Within VASP (PBEsol, Makov-Payne), 3-fold coordinated vacancy in 3-nm-thick HfO2 on 3.5-nm-thick SiO2 is found to have a BE of 0.000 eV, a program/erase window of 4.24 V, a base-10 logarithm of the retention time t_ret in s of 6.93 and a log10 of the erase time in seconds of -1.01.